{"formula": "ferroelectric orthorhombic HfO2", "case": "N-Sr pair (NO–SrHf), C1-symmetric defect at the 3-fold O site, q = +2", "xc": "DFT-r2SCAN", "mean separation of the defect's nitrogen atom from 2 neighbouring oxygen atoms [angstrom]": 1.357, "total spin moment m_spin [Bohr magnetons]": 1}
{"formula": "monoclinic ZrO2", "sg": "P21/c", "case": "Mg on Zr's site next to N on O's site, charge +3, at a 3-fold site of O, C1 symmetry", "xc": "HSE06 at r2SCAN's lattice", "mean separation of the defect's nitrogen atom from 2 neighbouring oxygen atoms [angstrom]": 1.251}